formula & space group & case & method & remark & result & experimental value \\
\hline
C2As2F12N2Te4 & No. 14 & - & HSE06+D3 & doubtful & hole mass (harmonic mean over directions) 5.420 m_e & - \\
Hf3Sc2In3 & No. 71 & - & HSE03 & - & computed band gap 0.00 eV & - \\
Ti8CuPdZn2 & No. 139 & - & PBEsol & - & lowest optical phonon at the zone centre (negative if imaginary) 84.85 cm⁻¹ & - \\
MgCu2WN4 & No. 121 & under uniaxial strain of +3% in the [100] direction & BLYP & - & density of states within about 0.2 eV of the Fermi level 0.703 states/eV per atom & - \\
Ca2LaInS4 & No. 74 & Imma configuration, 46% heteroatomic pairs & vdW-DF-C09 & doubtful: it includes the strain energy of another functional's geometry & energy relative to the P2/m order 0.449 meV/atom & - \\
3R-NbS2 & R3m & at 2 GPa & GFN1-xTB (tight binding) & - & volume 15.4 Å³/atom & - \\
Bi2In2Se3Te3 & No. 160 & - & PBEsol & - & hole mass (harmonic mean over directions) 0.563 m_e & - \\
NbRh2 & No. 227 & - & PBEsol & - & bulk modulus 262 GPa & - \\
Mn2ZnGa & No. 139 & - & PET-OMat-S (machine-learned potential) & - & bulk modulus 89 GPa & - \\
MnAuF6 & No. 148 & - & LDA & - & volume 11.3 Å³/atom & - \\
MoSe2 & P-6m2 & at 1.5 GPa & revTPSS & - & onset of strong absorption (10 per μm) 1.809 eV; reflectance at 589 nm 43.85 %; refractive index at 589 nm 4.765; extinction coefficient at 589 nm 0.843; refractive index at 193 nm 1.381; extinction coefficient at 193 nm 2.397 & MoSe2 (2H, P63/mmc) at ambient pressure: refractive index = 4.8 (at 630 nm, Kramers-Kronig reflectivity) \\
Mo8Sn & No. 139 & - & PET-OMat-S (machine-learned potential) & - & volume 16.5 Å³/atom & - \\
Ti5Ag3Ga2 & P3m1 & - & rev-vdW-DF2 & doubtful: it includes the strain energy of another functional's geometry & formation energy -0.05 eV/atom & - \\
Ru3Pt2Ag & No. 8 & biaxially strained by +0.5% in the (001) plane & r2SCAN & - & lattice constant a 14.43 Å; lattice constant b 2.738 Å; lattice constant c 4.777 Å; density 14.96 g/cm³; mean distance to the nearest neighbour 2.645 Å; shortest distance from Pt to its first shell of neighbours 2.617 Å & - \\
Lu2SeO5 & No. 39 & - & rVV10 & - & computed band gap 2.63 eV & - \\
CsCl-type CoFe & - & - & PBEsol & - & orbital moment of the most magnetic element 0.055 μB & - \\